DFT results

ZnO (zinc oxide), Rh-for-Zn substitution ($\mathrm{Rh_{Zn}}$), defect conc. 1E20/cm³, zero charge, 3 unpaired e⁻, temp. 300 K, relaxation-time approx.
functional: PBEsol (partly with r²SCAN force constants) + T-matrix and Boltzmann transport
remark: the same calculation in r2SCAN missed its lab check; leaves out scattering by the defect's spin or reorientation
upper cutoff frequency for 50% of the cumulative phonon thermal conductivity: 2.5 THz
phonon mean-free-path threshold below which 50% of heat conduction occurs: 47 nm

Si (silicon), Mo on a lattice site ($\mathrm{Mo_{Si}}$), q = -1, 1 unpaired spin, defect density 1e20 cm⁻³, RTA at 300 K without phonon-carrier scattering
functional: r²SCAN + T-matrix and Boltzmann transport
remark: this method missed its lab check on dopants that give free carriers; leaves out scattering by the defect's spin or reorientation; sensitive to a small gap between the defect's levels
upper cutoff frequency for 50% of the cumulative phonon thermal conductivity: 1.5 THz
phonon mean-free-path threshold below which 50% of heat conduction occurs: 1200 nm

4H-silicon carbide (space group P6$_3$mc), Ca-for-C substitution ($\mathrm{Ca_{C}}$), 4H structure at 300 K, Ca displaced from the hexagonal carbon site on relaxation, defect charge +2, 1×10²⁰ defects per cm³, relaxation time approximation excluding scattering by free carriers
functional: HSE06 (partly with r²SCAN force constants) + T-matrix and Boltzmann transport
remark: the same calculation in r2SCAN missed its lab check on dopants that give free carriers; the defect's scattering is probably a little low; may not be converged in the phonon mesh; rough, as its electronic state depends on the k-points
upper cutoff frequency for 50% of the cumulative phonon thermal conductivity: 2.1 THz
phonon mean-free-path threshold below which 50% of heat conduction occurs: 1900 nm